Compound	Symmetry	Case	Method	Remark	Result
HfO2(-111) (monoclinic, clean surface)	-	O atom (bonded to C, and to Hf of the surface; O-C 1.27 Å, O-surface Hf 2.19 Å) of intact adsorbed Mo(CO)6, 0.76 nm⁻² coverage	r2SCAN on r2SCAN+rVV10 geometries	-	ground-state q_Bader(O) -1.23 e; net Bader charge of the core-ionized oxygen atom, core-hole charge included -0.74 e; gain in QTAIM electron population of the adsorbate due to the core hole (exaggerates the charge transfer) 0.26
α-cristobalite SiO2(101) with 4.9 single silanols per nm²	-	O atom (in a molecule with no bond to the surface; bonded to H and C; accepting an H bond from O, donating an H bond to O) of intact adsorbed 2,2,6,6-tetramethyl-3,5-heptanedione (enol), coverage 0.61 per nm²	r2SCAN on r2SCAN+rVV10 geometries	-	ground-state q_Bader(O) -1.24 e; net Bader charge of the core-ionized oxygen atom, core-hole charge included -0.74 e; gain in QTAIM electron population of the adsorbate due to the core hole (exaggerates the charge transfer) 0.07
bare a-InGaZnO4 surface	-	O atom (bonded to Mo, and to Ga of the surface) of intact adsorbed MoO2Cl2, 0.86 nm⁻² coverage	r2SCAN on r2SCAN+rVV10 geometries	one small patch, and a learned potential made the glass; partly dissociated, with a bond stretched by over 18%; at best metastable, as a reacted form is lower	ground-state q_Bader(O) -0.86 e
hydroxylated α-Al2O3(0001), with 15.3 bridging OH per nm²	-	surface O atom (bonded to H and 2 Al, and to Ti of the adsorbate; donating 2 H bonds to O; level with the adsorbate-free surface's top heavy atom; one of 3 alike) beside intact adsorbed TiBr4, coverage 0.73 per nm²	r2SCAN on r2SCAN+rVV10 geometries	-	ground-state q_Bader(O) -1.47 e; net Bader charge of the core-ionized oxygen atom, core-hole charge included -0.94 e; initial-state O 1s CLS range over like atoms (max − min) 0.34 eV
β-gallium sesquioxide	C2/m	vacancy-Al pair (V_Ga–Al_Ga), charge -3, on the Ga site with 4 O at 1.84 to 1.87 Å, atom: O with 3 Ga at 1.89 to 1.94 Å, 2.0 Å from the defect	r2SCAN meta-GGA	-	O Bader charge q (ground state) -1.27 e; shift in the QTAIM atomic charge of O from its value in the defect-free crystal 0.04 e
C-type yttrium sesquioxide	-	O-H pair (O_i–H_i), charge +1, atom: O with 1 H at 0.99 Å, 4 Y at 2.37 to 2.81 Å and 1 O at 2.72 Å, 1.0 Å from the defect	r2SCAN meta-GGA	-	O Bader charge q (ground state) -1.44 e; shift in the QTAIM atomic charge of O from its value in the defect-free crystal 0.03 e
hydroxylated w-ZnO(0001) with a bridging OH coverage of 5.6 nm⁻²	-	surface O atom (bonded to Zn, and to Mo of the adsorbate; accepting an H bond from O; 0.6 Å above the adsorbate-free surface's top heavy atom) beside intact adsorbed MoO2Cl2, 0.92 nm⁻² coverage	r2SCAN on r2SCAN+rVV10 geometries	the slab has an unscreened polarization field; partly dissociated, with a bond stretched by over 18%; a bond of the surface opens	ground-state q_Bader(O) -1.02 e; net Bader charge of the core-ionized oxygen atom, core-hole charge included -0.68 e
bare rutile TiO2(110)	-	O atom (in ClMoO2; bonded to Mo, and to Ti of the surface) of the adsorbed product of the step MoO2Cl2 → MoO2Cl* + Cl*, coverage 0.87 per nm²	r2SCAN on r2SCAN+rVV10 geometries	the product may have lower forms	ground-state q_Bader(O) -0.95 e; net Bader charge of the core-ionized oxygen atom, core-hole charge included -0.65 e; gain in QTAIM electron population of the adsorbate due to the core hole (exaggerates the charge transfer) 0.45
Ir(111) with a quarter monolayer of O adsorbed at fcc hollows in a (2×2) pattern	-	surface O atom (bonded to Ir, and to C and Al of the adsorbate; 0.9 Å above the adsorbate-free surface's top heavy atom) beside reacted AlMeCl2 (split into AlCl2 (on Ir and O) and CH3 (on O)), 0.98 nm⁻² coverage	r2SCAN on r2SCAN+rVV10 geometries	other products may be lower	ground-state q_Bader(O) -1.26 e; net Bader charge of the core-ionized oxygen atom, core-hole charge included -0.79 e
pristine hexagonal La2O3(0001)	-	surface O atom (bonded to 3 La, and to Si of the adsorbate; 0.5 Å above the adsorbate-free surface's top heavy atom) beside the adsorbed product of the step SiMe3(NMe2) → SiMe3* + NMe2*, 0.83 nm⁻² coverage	r2SCAN on r2SCAN+rVV10 geometries	the product may have lower forms	ground-state q_Bader(O) -1.58 e
H-capped Si(111) with H bonded 1:1 to the top-layer Si atoms	-	O atom (bonded to Ru; one of 2 alike) of intact adsorbed RuO4, 0.87 nm⁻² coverage	r2SCAN on r2SCAN+rVV10 geometries	at best metastable, as a reacted form is lower; a bond of the surface opens; less sure, as electrons probably drifted into a level that the hole pulls down	net Bader charge of the core-ionized oxygen atom, core-hole charge included -0.45 e; gain in QTAIM electron population of the adsorbate due to the core hole (exaggerates the charge transfer) 0.71
bixbyite In2O3	Ia-3	interstitial N, charge +3, atom: O with 1 N at 1.28 Å and 2 In at 2.29 to 2.43 Å, 1.3 Å from the defect	r2SCAN meta-GGA	-	O Bader charge q (ground state) -0.73 e
monoclinic ZrO2	P21/c	F on O's site next to a vacancy of O, charge -1, on the O site with 4 Zr at 2.15 to 2.27 Å and the O site with 3 Zr at 2.05 to 2.16 Å	r2SCAN meta-GGA	-	Bader charge of one O atom 3.9 Å from the defect center (lower value of the 2 types at that distance) -1.38 e; O Bader charge averaged over 2 atoms of the type with the higher signed value among 2 types 3.9 Å from the defect center -1.31 e; Q_O (Bader, single atom at r = 4.3 Å from the defect centre) -1.31 e; Q_Zr (Bader, single atom at r = 4.8 Å from the defect centre) 2.64 e; Q_Zr (Bader, single atom at r = 5.2 Å from the defect centre) 2.63 e
HfZrO4	Pc	vacancy of Hf, polar orthorhombic phase, Hf and Zr in alternate (001) planes, charge -2, atom: O with 1 O at 1.48 Å and 1 Zr at 2.13 Å, 1.7 Å from the defect	r2SCAN meta-GGA	-	O Bader charge q (ground state) -0.63 e; shift in the QTAIM atomic charge of O from its value in the defect-free crystal 0.69 e
O-covered Mo(110) (0.50 ML, threefold sites, 2×1)	-	O atom (bonded to C, and to Mo of the surface) of intact adsorbed CO2, 0.89 nm⁻² coverage	r2SCAN on r2SCAN+rVV10 geometries	-	ground-state q_Bader(O) -1.12 e; net Bader charge of the core-ionized oxygen atom, core-hole charge included -0.73 e; gain in QTAIM electron population of the adsorbate due to the core hole (exaggerates the charge transfer) 0.76
alpha-SnO	P4/nmm	interstitial H, charge +1	r2SCAN meta-GGA	-	avg. Bader charge (3 O sites, 3.7 Å from defect center) -1.31 e; Q_Sn (Bader, single atom at r = 3.8 Å from the defect centre) 1.33 e; Q_O (Bader, single atom at r = 4.0 Å from the defect centre) -1.31 e; Q_Sn (Bader, single atom at r = 4.1 Å from the defect centre) 1.27 e; Q_O (Bader, single atom at r = 4.4 Å from the defect centre) -1.31 e; Q_O (Bader, single atom at r = 5.1 Å from the defect centre) -1.31 e